Simulation summary

formula & system & functional & remark & result \\
\hline
indium zinc oxide (amorphous, 1 In per 3 Zn) & Zn atom (bonded to 5 O; 3.79 Å from the defect) at an O vacancy (charge 0; the missing O was bonded to 1 In and 3 Zn; nearest metals Zn at 1.7 Å, In at 1.9 Å, Zn at 1.9 Å, Zn at 2.2 Å and Zn at 3.0 Å) & DFT-r2SCAN & such values missed their lab check; a learned potential made the glass; it may ionize in a larger cell & electric quadrupole interaction constant C_Q(⁶⁷Zn) 15.2 MHz; EFG asymmetry parameter η 0.28 \\
InGaZnO$_{4}$ (amorphous, quench rate = 3 K/ps) & In atom (neighbours O at 2.06, 2.13, 2.14, 2.14 and 2.31 Å; nearest metal Zn at 2.96 Å; 2.16 Å from the defect) at an O vacancy (charge +1; the missing O was bonded to 3 In; nearest metals In at 2.1 Å, In at 2.2 Å, In at 2.3 Å, Zn at 2.9 Å and Ga at 3.4 Å) & DFT-r2SCAN & a learned potential made the glass; this form is never the stable one in HSE06 & s-projected atomic spin population (PAW sphere) 0.022 electrons; atomic p spin population (PAW sphere) 0.022 electrons; d-projected spin population within the atomic PAW sphere 0.010 electrons \\
(22$\bar{4}$7) twin boundary in TaN with the WC structure & - & DFT-PBEsol & not checked against measurements; a lower structure may exist & GB energy 3.190 J/m^2 \\
the first intermediate in the aqueous cleavage of the B-O bond of B(OH)2-OSi(OH)3 (a cluster model of borosilicate glass) by two HF & 3 further explicit waters, etchant at 1 mol/L, its parts already together, associative path; at this point: adduct & ωB97M-V/SMD//B3LYP-D4 & - & B-O Wiberg bond order (bond to the leaving group) 0.80; charge of the central B in Knizia's intrinsic atomic orbital scheme 0.95 e; IAO-derived partial atomic charge on the O being displaced -0.90 e; WBI(B–F, new bond) 0.70 \\
cubic diamond (carbon) & N substitutional next to a Ge substitutional (NC–GeC), charge -1, atom: N with 2 C at 1.38 Å and 1 Ge at 1.71 Å, part of the defect & PBEsol ΔSCF on r2SCAN geometries & such values missed their lab check & ΔE$_{B}$(N 1s) relative to N_C (q = +1) -6.43 eV \\
an adlayer of PF3 on Si-terminated CoSi2(111) & 1.12 nm² cell & rev-vdW-DF2 & at best metastable in rev-vdW-DF2 & work function at a coverage of 5.4 per nm² 5.17 eV; Bader net charge per adsorbed species (mean) at 5.4/nm² -0.07 e \\
monoclinic (P21/c) ZrO2 with Ti on 3.12% of the cation sites & stress-free, one quasi-random Zr31TiO64 cell & r2SCAN+rVV10 & not checked against measurements & shortest axis of the pseudocubic unit cell 5.118 angstrom; intermediate pseudocubic lattice constant 5.221 angstrom; longest pseudocubic lattice parameter 5.285 angstrom \\
reaction Ni(tmeda)Cl* + Al(CH3)3Cl* → Ni(tmeda)(CH3)Cl* + Al(CH3)2Cl* on Al/Ni-terminated NiAl(110) & tmeda: tetramethylethylenediamine & r2SCAN+rVV10//rev-vdW-DF2 & the same calculation in rev-vdW-DF2 missed its lab check; the barrier may be far too high, as the path may not begin at the reactant's lowest pose; only an estimate, as no saddle converged; further bonds break past the saddle & activation energy relative to the separately adsorbed reactants 2.47 eV \\